DFT results

compound & space group & system & theory & result & experimental value \\
\hline
CrF2 & P21/c & - & r2SCANh & magnetic moment per atom 1.33 Bohr magnetons per atom & - \\
Ca5As2Te & I4/mcm & - & PBE & density 3.44 g cm⁻³; E_hull (compound itself excluded from the hull) 34 meV atom⁻¹; cohesive energy Ec 3.36 eV atom⁻¹; electronic density of states at the Fermi level N(EF) 0.21 per eV per atom & - \\
tetragonal ScTcH8 & I-4 & ISPIN = 1 & r2SCAN & density 3.02 g cm⁻³; cohesive energy Ec 3.09 eV atom⁻¹ & - \\
HfSe3 & P21/m & - & HSE06+D3 & calculated smallest direct gap 1.03 eV; density 7.75 g cm⁻³; E_hull (compound itself excluded from the hull) -58 meV atom⁻¹ & - \\
rhombohedral LaGd2Pt2 & R-3 & - & r2SCAN & magnetic moment per atom 0.00 Bohr magnetons per atom & - \\
orthorhombic ErPdGa2 & Cmcm & - & PBE & ΔEf -0.79 eV atom⁻¹ & - \\
triclinic Mn2RhTiO6 & P1 & - & r2SCAN+U & magnetic moment per atom 0.00 Bohr magnetons per atom & - \\
cubic Cs2CdPdCl6 & Fm-3m & - & r2SCAN & ΔEf -1.55 eV atom⁻¹ & - \\
Ni3Pt & P63/mmc & - & r2SCAN & magnetic moment per atom 0.70 Bohr magnetons per atom & Ni0.75Pt0.25 (alloy): saturation moment per atom 0.44 μB \\
trigonal Y3C2 & P-3m1 & - & r2SCAN & bulk elastic modulus 57 GPa & - \\
Cu3Mn4ZrO12 & Im-3 & - & r2SCAN & ΔEf -1.87 eV atom⁻¹ & - \\
monoclinic LiMgSbO4 & C2/m & - & r2SCAN & calculated smallest direct gap 3.21 eV & - \\
rhombohedral Mg4TiGe3O12 & R3 & - & HSE06 & magnetic moment per atom 0.00 Bohr magnetons per atom & - \\
TiP2Se3S3 & P1 & - & r2SCAN & density 3.20 g cm⁻³; E_hull (compound itself excluded from the hull) 13 meV atom⁻¹; cohesive energy Ec 3.70 eV atom⁻¹ & - \\
LiSrVO4 & P31c & - & r2SCAN & magnetic moment per atom 0.00 Bohr magnetons per atom & - \\
NH4SbCl6 & C2/c & - & r2SCAN+D4 & magnetic moment per atom 0.00 Bohr magnetons per atom & - \\